Simulation summary

- FeCoAl₂ in Fm-3m, #225, at 15 GPa: PBEsol DOS within ~0.2 eV of E_F 0.836 states/eV per atom, average Fermi velocity 3.104 10⁵ m/s, Voigt–Reuss–Hill shear modulus 154.8 GPa, Young's modulus E in the Hill approximation 386.5 GPa, elastic stiffness coefficient c11 414.2 GPa, elastic stiffness coefficient c12 177.6 GPa
- TiRh₂Al₃ in P4/mmm, #123, +1.5% biaxial strain parallel to (001): PBEsol DOS within ~0.2 eV of E_F 0.402 states/eV per atom, elastic strain energy 4.441 meV/atom, average of the two in-plane principal stresses (tension taken as positive) 3.428 GPa